First-principles data

With B3LYP-D4/C-PCM, we obtain for the third intermediate (INT3) in the aqueous cleavage of the Si-O bond of Si(OSiH3)F2-OSiH3, a cluster model of SiO2, by the OH⁻ anion (6 further explicit waters, etchant at 1 mol/L, associative path; at this point: adduct) a Si–O_LG distance (LG: leaving group) of 1.816 angstrom.
With B3LYP-D4/C-PCM, we obtain for the second intermediate in the aqueous cleavage of the Si-O bond of Si(OH)3-OSi(NH2)3 (a cluster model of silicon oxynitride) by water (helped by H3PO4) (3 further explicit waters, etchant at 1 mol/L, associative path; at this point: adduct) a Si–O_LG distance (LG: leaving group) of 1.985 angstrom.
With ωB97X-D3(BJ), we obtain for the transition state of the gas-phase ligand exchange Pt(acac)2 + SiH(CH3)3 → PtH(acac) + Si(CH3)3(OC(CH3)(CHC(CH3)(O))) (singlet path, step 2 of 2; acac: acetylacetonate) a silicon–oxygen distance for the bond that the reaction forms of 1.84 angstrom and a Si–O Mayer BO (bond made in the reaction) of 0.69.
With B3LYP-D4/C-PCM, we obtain for the intermediate in the aqueous cleavage of the Si-O bond of Si(CH3)2(OH)-OSiH3 (a cluster model of a low-k organosilicate) by water (helped by NH3) (3 further explicit waters, etchant at 1 mol/L, associative path; at this point: adduct) a Si–O_LG distance (LG: leaving group) of 1.952 angstrom.
Calculations on the second intermediate in the aqueous cleavage of the Si-O bond of Si(OH)3-OHf(OH)3 (a cluster model of a silicate of Hf) by F⁻ (3 further explicit waters, etchant at 1 mol/L, associative path; at this point: adduct) with B3LYP-D4/C-PCM yield a Si–O_LG distance (LG: leaving group) of 1.829 angstrom, a new Si–F bond length of 1.720 angstrom and an angle between the newly bound group and the leaving group at the reaction center of 177 deg.
With B3LYP-D4/C-PCM, we obtain for the intermediate in the aqueous cleavage of the Si-O bond of Si(OH)3-OGe(OH)3 (a cluster model of SiGe's oxide) by water (helped by NH3) (3 further explicit waters, etchant at 1 mol/L, associative path; at this point: adduct) a Si–O_LG distance (LG: leaving group) of 1.798 angstrom.
With B3LYP-D4/C-PCM, we obtain for the first intermediate in the aqueous cleavage of the Si-O bond of SiF-O at a corner of the prism Si6O9, on the edge between its two triangles, whose other corners bear H (a cluster model of SiO2) by HF (3 further explicit waters, etchant at 1 mol/L, associative path; at this point: adduct) a Si–O_LG distance (LG: leaving group) of 1.666 angstrom.
With B3LYP-D4/C-PCM, we obtain for the first intermediate in the aqueous cleavage of the Si-O bond of Si(CH2OH)(OH)2-OSiH3 (a cluster model of a low-k film or a silane's monolayer) by H3PO4 (3 further explicit waters, etchant at 1 mol/L, associative path; at this point: adduct) a Si–O_LG distance (LG: leaving group) of 1.737 angstrom.
With B3LYP-D4/C-PCM, we obtain for the TS1 structure on the aqueous-phase pathway for Si–O scission of Si(OSiH3)F2-OSiH3 (a molecular model of SiO2) by the OH⁻ anion (4 further explicit waters, etchant at 1 mol/L, associative path; at this point: Si-O forms and H transfer) a Si–O_LG distance (LG: leaving group) of 1.610 angstrom, an imaginary frequency (absolute value) of 234 cm⁻¹, an incipient Si–O bond length of 2.355 angstrom and an entering group–reaction centre–leaving group angle of 83 deg.
Calculations on the fourth transition state in the aqueous cleavage of the Si-O bond of Si(OSi(OH)3)F2-OSi(OH)3 (a cluster model of SiO2) by acid hydrolysis with H3O⁺ (3 further explicit waters, etchant at 1 mol/L, associative path; at this point: Si-O breaks) with B3LYP-D4/C-PCM yield a Si–O_LG distance (LG: leaving group) of 2.231 angstrom and an imaginary frequency (absolute value) of 148 cm⁻¹.
With B3LYP-D4/C-PCM, we obtain for the first transition state in the aqueous cleavage of the Si-O bond of Si(OH)3-OH by F⁻ (2 further explicit waters, etchant at 1 mol/L, associative path; at this point: Si-F forms) a Si–O_LG distance (LG: leaving group) of 1.665 angstrom, an imaginary frequency (absolute value) of 148 cm⁻¹, an incipient Si–F bond length of 2.113 angstrom and an entering group–reaction centre–leaving group angle of 82 deg.
With B3LYP-D4/C-PCM, we obtain for the second transition state in the aqueous cleavage of the Si-O bond of SiF3-OAl(OH)3⁻ (a cluster model of a silicate of Al) by F⁻ (3 further explicit waters, etchant at 1 mol/L, associative path; at this point: Si-O forms) (remark: continuum solvation is poor at so high a charge) a Si–O_LG distance (LG: leaving group) of 1.657 angstrom, an imaginary frequency (absolute value) of 97 cm⁻¹, an incipient Si–O bond length of 2.611 angstrom and an entering group–reaction centre–leaving group angle of 80 deg.
Calculations on the first transition state in the aqueous cleavage of the Si-O bond of Si(SiH3)3-OH (a cluster model of silicon) by OH⁻ (3 further explicit waters, etchant at 1 mol/L, associative path; at this point: Si-O forms and H transfer) with B3LYP-D4/C-PCM yield a Si–O_LG distance (LG: leaving group) of 1.706 angstrom, an imaginary frequency (absolute value) of 619 cm⁻¹, an incipient Si–O bond length of 2.716 angstrom and an entering group–reaction centre–leaving group angle of 178 deg.
Calculations on the product complex of the gas-phase ligand exchange Cu(dmap)2 + SiH(CH3)3 → CuH(dmap) + Si(CH3)3(OCH(CH2N(CH3)2)(CH3)) (doublet; dmap: 1-dimethylamino-2-propoxide) with ωB97X-D3(BJ) yield a silicon–oxygen distance for the bond that the reaction forms of 1.66 angstrom and a Si–O Mayer BO (bond made in the reaction) of 1.05.
With B3LYP-D4/C-PCM, we obtain for the second transition state in the aqueous cleavage of the Si-O bond of Si(CF3)(OH)2-OSiH3 (a cluster model of a low-k film or a silane's monolayer) by HF with H3O⁺ (3 further explicit waters, etchant at 1 mol/L, its parts already together, associative path; at this point: H transfer) a Si–O_LG distance (LG: leaving group) of 1.814 angstrom and an imaginary frequency (absolute value) of 496 cm⁻¹.
Calculations on the first intermediate in the aqueous cleavage of the Si-O bond of Si(OH)F2-OH by F⁻ with NH4⁺ (3 further explicit waters, etchant at 1 mol/L, its parts already together, associative path; at this point: adduct) with B3LYP-D4/C-PCM yield a Si–O_LG distance (LG: leaving group) of 1.677 angstrom.